Q: What does r²SCAN give for scrutinyite (lead dioxide) ([001] axis strained uniaxially by +0.8%)?
A: The energy relative to the unstrained cell is 0.283 meV/atom and the uniaxial stress, positive in tension is 1.013 GPa.

Task: estimate the rSCAN result for Ca$_2$AuO$_2$Cl (R$\bar{3}$m) (-1% (0001) biaxial strain).
Answer: energy relative to the unstrained cell 1.578 meV/atom and mean in-plane stress, positive in tension -1.274 GPa

Task: estimate the PET-OMat-S (machine-learned potential) result for AuZn$_5$ (P2$_1$/m) (biaxially strained by -2.25% in the (010) plane, cell otherwise fixed).
Answer: energy relative to the unstrained cell 7.826 meV/atom and mean in-plane stress, positive in tension -3.781 GPa

Q: What does rVV10 give for C$_4$H$_{20}$Cl$_6$Ir$_2$O$_6$ (P$\bar{1}$) ([100] axis strained uniaxially by +3%)?
A: The energy relative to the unstrained cell is 0.659 meV/atom and the uniaxial stress, positive in tension is 0.620 GPa.

Task: estimate the MACE-MPA-0 (machine-learned potential) result for Ba$_6$Sr$_5$CaMg$_4$ (C2/m) (+2% (010) biaxial strain).
Answer: energy relative to the unstrained cell 2.512 meV/atom and mean in-plane stress, positive in tension 0.412 GPa

Q: What does GFN1-xTB (tight binding) give for Ti3MoN4 (R-3m) (+2% biaxial strain in the (0001) plane)?
A: The energy relative to the unstrained cell is 7.277 meV/atom and the mean in-plane stress, positive in tension is 4.638 GPa.

Q: What does GGA-PBEsol give for FeRh$_4$AuGa$_2$ (P4/mmm) (-3% (001) biaxial strain)?
A: The energy relative to the unstrained cell is 10.31 meV/atom and the mean in-plane stress, positive in tension is -4.369 GPa.

Q: What does PET-MAD-S 1.6 (machine-learned potential) give for Ti$_2$Ta$_5$ (R$\bar{3}$m) ([11$\bar{2}$0] axis strained uniaxially by -1%)?
A: The energy relative to the unstrained cell is 0.214 meV/atom and the uniaxial stress, positive in tension is -0.484 GPa.

Task: estimate the MACE-MPA-0 (machine-learned potential) result for SnGe$_4$Se$_5$ (C2/m) ([100] axis strained uniaxially by -1%).
Answer: energy relative to the unstrained cell 0.324 meV/atom and uniaxial stress, positive in tension -0.433 GPa

Task: estimate the GGA-PBEsol result for orthorhombic lanthanum indate (biaxially strained by +2.4% in the (001) plane, cell otherwise fixed).
Answer: energy relative to the unstrained cell 15.21 meV/atom and mean in-plane stress, positive in tension 7.237 GPa

Task: estimate the MACE-MPA-0 (machine-learned potential) result for CuRh$_2$Se$_4$ (Fd$\bar{3}$m) (-1.5% (100) biaxial strain).
Answer: energy relative to the unstrained cell 3.671 meV/atom and mean in-plane stress, positive in tension -1.964 GPa

Task: estimate the GGA-PBEsol result for HfFe6Ge6 (P6/mmm) (-2.4% biaxial strain in the (10-10) plane) (remark: doubtful).
Answer: energy relative to the unstrained cell 17.52 meV/atom

Task: estimate the Tersoff (force field) result for beta-beryllium oxide (+1% (001) biaxial strain).
Answer: energy relative to the unstrained cell 2.581 meV/atom and mean in-plane stress, positive in tension 4.747 GPa

Q: What does r²SCAN+D3(BJ) give for As$_2$S$_2$Se (R3m) (-0.5% (0001) biaxial strain)?
A: The energy relative to the unstrained cell is 0.539 meV/atom and the mean in-plane stress, positive in tension is -0.772 GPa.

Q: What does r²SCAN give for hexaindium heptasulfide (In$_6$S$_7$) (P2$_1$/m) (-1.5% (001) biaxial strain)?
A: The energy relative to the unstrained cell is 2.994 meV/atom and the mean in-plane stress, positive in tension is -1.325 GPa.

Task: estimate the CHGNet 0.3.0 (machine-learned potential) result for PuTl$_3$ (Pm$\bar{3}$m) (+1.5% (111) biaxial strain).
Answer: energy relative to the unstrained cell 0.638 meV/atom and mean in-plane stress, positive in tension 0.220 GPa

Task: estimate the GGA-PBEsol result for In$_2$Ga$_2$AlSb$_5$ (C222$_1$) (+0.5% (001) biaxial strain).
Answer: energy relative to the unstrained cell 0.310 meV/atom and mean in-plane stress, positive in tension 0.331 GPa

Q: What does r²SCAN+D3(BJ) give for Sn$_4$Ta$_4$TeSe$_3$ (I4mm) (-2% (001) biaxial strain) (remark: doubtful)?
A: The energy relative to the unstrained cell is 9.794 meV/atom.

Q: What does PET-OMAD-S (machine-learned potential) give for Ba$_3$In$_2$O$_6$ (I4/mmm) ([100] axis strained uniaxially by +0.75%)?
A: The energy relative to the unstrained cell is 0.200 meV/atom and the uniaxial stress, positive in tension is 0.498 GPa.

Q: What does PET-OMAD-S (machine-learned potential) give for HfZr$_5$C$_6$ (C2/m) (biaxially strained by +2.25% in the (100) plane, cell otherwise fixed)?
A: The energy relative to the unstrained cell is 21.33 meV/atom and the mean in-plane stress, positive in tension is 11.42 GPa.

Q: What does r²SCAN give for Hg$_2$Zn$_3$S$_2$Te$_3$ (R3m) (+3% uniaxial deformation along [1$\bar{1}$00], cell otherwise fixed)?
A: The energy relative to the unstrained cell is 5.440 meV/atom and the uniaxial stress, positive in tension is 2.105 GPa.

Task: estimate the r²SCAN result for AuIn (Pnma) (+3.6% uniaxial deformation along [100], cell otherwise fixed) (remark: doubtful).
Answer: energy relative to the unstrained cell 8.700 meV/atom

Q: What does GGA-PBEsol give for Ga$_6$P$_2$AsSb$_3$ (P3m1) (-1% (0001) biaxial strain)?
A: The energy relative to the unstrained cell is 2.131 meV/atom and the mean in-plane stress, positive in tension is -1.423 GPa.

Task: estimate the HSE result for TiAu$_4$ (I4/m) (-1% (001) biaxial strain).
Answer: energy relative to the unstrained cell 0.563 meV/atom and mean in-plane stress, positive in tension -0.454 GPa